Computed values

rev-vdW-DF2 run on N₂ adsorbed on Rh(211) already carrying 9.4 NH adsorbates per square nanometre, A = 1.07 nm² finished: nearest surface Rh distance from adsorbate N = 1.94 Å, N-N bond length of the adsorbed species = 1.12 Å